Computed values

r2SCAN+rVV10 predicts that Ni substituting for Ru in RuN2 (Pnnm) (1 in 8) has a density of states within about 0.4 eV of the Fermi level of 0.384 states/eV per atom. DFT-PBEsol gives substitutional Ga (GaAg) (site 2 of 2) in 4H-Ag (P6₃/mmc) (doped with 2.78% gallium) a density of states within about 0.4 eV of the Fermi level of 0.291 states/eV per atom. r2SCAN+rVV10 predicts that P replacing Se (PSe) (site 4 of 4) in triclinic ordered PtS₀.₂₅SeTe₀.₇₅ (P1) (substituted fraction x = 1/8) (remark: doubtful: the average over energy may be far from the value at the Fermi level itself, and can even change the other way) has a density of states within about 0.4 eV of the Fermi level of 0.282 states/eV per atom. WC predicts that the neutral N vacancy (VN) in trigonal Zr₆CN (P-31c) (32-atom simulation cell) has a density of states within about 0.4 eV of the Fermi level of 0.949 states/eV per atom. r2SCAN+rVV10 gives the neutral Te vacancy (VTe) (site 2 of 2) in triclinic NbW₂S₄Te₂ (P1) (36-atom simulation cell) a density of states within about 0.4 eV of the Fermi level of 0.361 states/eV per atom. r2SCAN+rVV10 gives trigonal VTe₂ (P-3m1) a density of states within about 0.4 eV of the Fermi level of 0.712 states/eV per atom, a spin polarisation near the Fermi level of 71.62 % and a largest spin moment on one atom of 1.655 μB. TM gives a neutral Si-on-Ba antisite in trigonal BaSi2 (P-3m1) (27-atom cell) a density of states within about 0.4 eV of the Fermi level of 0.336 states/eV per atom. DFT-HSE06 gives Al substituting for In in phi-AgIn2 (I4/mcm) (25% Al) a density of states within about 0.4 eV of the Fermi level of 0.322 states/eV per atom. DFT-PBEsol predicts that a neutral H interstitial defect (Hᵢ) in monoclinic Pd₂InF₈ (C2/m) (33-atom simulation cell) (remark: doubtful: the average over energy may be far from the value at the Fermi level itself, and can even change the other way) has a density of states within about 0.4 eV of the Fermi level of 0.252 states/eV per atom. DFT-HSE06 gives orthorhombic AgCu₇ (Cmmm) a density of states within about 0.4 eV of the Fermi level of 0.219 states/eV per atom. HISS predicts that Sn substituting for Al (site 2 of 3) in MoAl5 (P6322) (1 in 30) has a density of states within about 0.4 eV of the Fermi level of 0.155 states/eV per atom. TM gives Cd substituting for Mg in SrMgAl4 (P-3m1) (1 in 9) (remark: doubtful) a density of states within about 0.4 eV of the Fermi level of 0.501 states/eV per atom. DFT-PBEsol predicts that orthorhombic TiMoNi₂Al₄ (Pmm2) has a density of states within about 0.4 eV of the Fermi level of 0.662 states/eV per atom. WC gives Y substituting for Sc in Sc2TiNbGe2 (P-4m2) (1 in 8) a density of states within about 0.4 eV of the Fermi level of 0.780 states/eV per atom. DFT (LDA) predicts that orthorhombic Pb₄Si₄Ge₃C₅ (Imm2) has a density of states within about 0.4 eV of the Fermi level of 0.242 states/eV per atom. DFT (LDA) predicts that a neutral Ca vacancy in CaPtN (P42/mmc) (24-atom cell) (remark: doubtful) has a density of states within about 0.4 eV of the Fermi level of 0.326 states/eV per atom. TASK predicts that Pb replacing Sr (PbSr) in cubic Sr₆TaO₈ (Fm-3m) (substituted fraction x = 1/12) has a density of states within about 0.4 eV of the Fermi level of 0.001 states/eV per atom. SCAN+rVV10 predicts that tetragonal TaCoAl₅ (P4/mmm) has a density of states within about 0.4 eV of the Fermi level of 0.464 states/eV per atom. DFT-HSE06 predicts that a neutral O interstitial defect (Oᵢ) in tetragonal Ca₄CuGa (I422) (24-atom simulation cell) has a density of states within about 0.4 eV of the Fermi level of 0.629 states/eV per atom. GFN1-xTB (tight binding) predicts that a neutral Si vacancy (site 3 of 4) in Si7C3 (I-4m2) (50-atom cell) has a density of states within about 0.4 eV of the Fermi level of 0.047 states/eV per atom. DFT (LDA) predicts that orthorhombic ordered ZrSi₀.₅Ge₀.₅ (Pmc2₁) has a density of states within about 0.4 eV of the Fermi level of 0.316 states/eV per atom. DFT-HSE06 predicts that a neutral Ni-on-Al antisite (NiAl) in trigonal Ni₃Cu₂Al (P-3) (36-atom simulation cell) has a density of states within about 0.4 eV of the Fermi level of 0.273 states/eV per atom, a spin polarisation near the Fermi level of -30.69 %, a net spin moment of the cell of 8.238 μB and a largest spin moment on one atom of 1.094 μB. DFT-r2SCAN predicts that a neutral Cu-on-Pt antisite (CuPt) (site 1 of 4) in monoclinic Pt₂Cu₃ (Pm) (30-atom simulation cell) has a density of states within about 0.4 eV of the Fermi level of 0.487 states/eV per atom. DFT-PBEsol gives rock-salt HfN (Fm-3m) a density of states within about 0.4 eV of the Fermi level of 0.296 states/eV per atom.